Simulation summary

tetragonal Cu$_{4}$Pd$_{5}$ (I4/mmm), -2% biaxial strain in the (100) plane by EAM (force field) -> strain energy 7.548 meV atom⁻¹, average in-plane normal stress (+ tensile, − compressive) -4.393 GPa
Co3CuN (Pm-3m) by TASK -> magnetic moment 1.01 Bohr magnetons per atom
cubic AsCoPt (F$\bar{4}$3m) by HSE06 -> magnetic moment 0.49 Bohr magnetons per atom
monoclinic C$_{2}$N$_{2}$O$_{6}$S$_{2}$ (C2/c), at 6 GPa by LDA -> theoretical VBM–CBM gap 3.58 eV
monoclinic HfN$_{2}$TiV$_{2}$ (Pm) by r²SCAN (remark: doubtful: the cell's symmetry or starting geometry may have kept it from a lower structure) -> volume per atom 12.1 Å^3/atom
tetragonal Ag$_{4}$Bi$_{3}$Mg$_{4}$Sb (I4mm) by LDA -> volume per atom 22.1 Å^3/atom
monoclinic Al$_{3}$As$_{2}$In$_{2}$Sb$_{3}$ (Cm) by B1WC -> theoretical lowest direct band-gap energy E$_{dir}$ 1.262 eV
tetragonal CoMn$_{2}$Pd$_{9}$ (P4/mmm) by PBEsol -> magnetic moment 1.00 Bohr magnetons per atom